Simulation summary

hydroxylated α-cristobalite SiO2(101) (single silanols, 4.9 OH/nm²), band of the Si-O stretch of O bonded to Mo and Si (mixed with the Mo-O stretch of O bonded to Mo and Si; one mode per cell) at the reacting site after the step O-MoCl3(OH)* + H2O → O-MoCl2(OH)2* + HCl (earlier: MoCl5 binds at O-H and loses Cl as HCl, then H2O replaces the grafted group's Cl with OH, releasing HCl), computational cell 1.6 nm² in area by r²SCAN+rVV10 (remark: not checked against measurements; the product may have lower forms) => infrared intensity (per cell, field normal to the surface) 410 km/mol